Calculated properties

Q: What does DFT-r2SCAN give for a Zn atom (bonded to 4 O; 3.10 Å from the defect) at an O vacancy holding one H (charge -1; as H on metal; the missing O was bonded to 1 In and 2 Ga; nearest metals Ga at 1.6 Å, In at 1.7 Å, Ga at 2.1 Å, In at 3.5 Å and In at 3.6 Å) in non-crystalline In–Ga–Zn oxide with [In]:[Ga]:[Zn] = 4:1:1 (remark: not checked against measurements; a learned potential made the glass; it may ionize in a larger cell; metals trap two of the electrons, and in HSE06 such forms are almost never as stable as charge +1; without the cell's charged background, about 0.2 eV higher per unit of positive charge; with the core hole its sign may differ)?
A: The initial-state zinc 1s core-electron binding energy minus its mean value in the film without defects is 0.33 eV and the initial-state ΔBE(Zn 1s) vs. the same atom without the defect is -0.07 eV.

Task: estimate the DFT-r2SCAN result for a Zn atom (bonded to 4 O; 3.69 Å from the defect) at an O vacancy (charge +2; the missing O was bonded to 1 In and 3 Zn; nearest metals Zn at 2.2 Å, Zn at 2.2 Å, In at 2.6 Å, Zn at 2.6 Å and Zn at 3.5 Å) in amorphous In-Zn mixed oxide with a molar In-to-Zn ratio of 1:3 (remark: such values missed their lab check; a learned potential made the glass).
Answer: QCC C_Q for Zn-67 -17.7 MHz and quadrupole asymmetry parameter η 0.16

Task: estimate the PBE0-D3(BJ)/SMD//B3LYP-D4 with no outer waters result for the aqueous conversion of [Ag(C2O4)2]³⁻ (roughly T-shaped, singlet, ligand bound by 3 carboxyl O) to [Ag(C2O4)2]³⁻ (tetrahedral, singlet, ligand bound by 4 carboxyl O) (ligand, in any protonation state: oxalate) (remark: not checked against measurements).
Answer: standard ΔG at 25 °C 3.1 kJ/mol

Q: What does PBEsol on HSE06 geometries give for Y on Si's site in zinc-blende SiGe in F-43m (an ordered alloy, charge 0, spin 1/2, about Cs symmetry, nucleus: Ge with 4 Si at 2.40 to 2.42 Å, 3.24 Å from the atom with the most spin) (remark: sensitive to the k-mesh)?
A: The net unpaired spin inside the atomic Voronoi polyhedron is 0.015 electrons.

Task: estimate the rev-vdW-DF2//r2SCAN+rVV10 result for the reaction Ag* + Cl* + HBr(g) → Ag vacancy + AgBr(g) + HCl(g) at a top Ag atom (originally bonded to 4 Cl) on AgCl(100) slab (1.81 nm² surface cell) (remark: r2SCAN+rVV10 missed its lab check on which materials etch; the whole slab distorted, so it may not be the real surface).
Answer: overall reaction energy per removed atom 2.08 eV

Task: estimate the harmonic transition-state theory on RPBE//rev-vdW-DF2 result for the reaction MoO2(acac)2* → MoO2(acac)* + acac* on Mo(110) precovered with 14.3 Zn per nm² (1.75 nm² cell, acac: acetylacetonate) (remark: DFT didn't follow the whole path; may be too fast, as any rise to the separated fragments isn't counted; the reactant is unbound in this method, so this means little).
Answer: log10 of the rate constant of the forward reaction in s⁻¹ at 200 °C 0.9, log10 of the rate constant of the forward reaction in s⁻¹ at 300 °C 3.1 and log10 of the rate constant of the forward reaction in s⁻¹ at 400 °C 4.7

Q: What does B3LYP-D4/C-PCM give for the third transition state in the aqueous cleavage of the Zn-O bond of Zn(OH)(H2O)2-OIn(OH)2(H2O) (a cluster model of an oxide of In, Ga, Zn or Sn, such as IGZO or ITO) by H2O2 (keeping its O-O bond) (3 further explicit waters, etchant at 1 mol/L, a path on which the metal first binds the new group; at this point: Zn-O breaks)?
A: The Zn–O(leaving group) distance is 2.627 Å and the imaginary-mode frequency ν$_i$ (magnitude) is 85 cm-1.

Task: estimate the G0W0@ωB97X-D3(BJ)//ωB97X-D3(BJ) result for gaseous ZnMe2(NHMe2) (name: (dimethylamine)dimethylzinc) (remark: not checked against measurements).
Answer: negative of the energy of occupied level 2 relative to vacuum, counted from the highest, degenerate levels grouped 9.2 eV, negative of the energy of occupied level 3 relative to vacuum, counted from the highest, degenerate levels grouped 11.4 eV, negative of the energy of occupied level 4 relative to vacuum, counted from the highest, degenerate levels grouped 12.6 eV, negative of the energy of occupied level 5 relative to vacuum, counted from the highest, degenerate levels grouped 12.9 eV, negative of the energy of occupied level 6 relative to vacuum, counted from the highest, degenerate levels grouped 12.9 eV and negative of the energy of occupied level 7 relative to vacuum, counted from the highest, degenerate levels grouped 13.9 eV